Computed values

We ran DFT (r2SCAN) on a neutral vacant aluminum site in rhombohedral ordered In0.5Al0.5Sb in R3m (28-atom supercell, referenced to the pure elements) and found that its E_f is 2.93 eV.
We ran optB86b-vdW on orthorhombic InS in Pnnm and found that its calculated electronic band gap is 0.86 eV. When it is measured, the band gap is 1.9 eV (orthorhombic).
When the (11-20) surface plane of trigonal Si3Ge2Sn in P3m1 (slab thickness 6.0 Å, H-passivated) is calculated with HSE03, the calculated minimum direct band gap is 1.929 eV.
We ran DFT-PBE on the (100) surface plane of monoclinic In2S2Se in C2 (14.8 Å slab) and found that its surface energy σ is 0.27 J/m^2.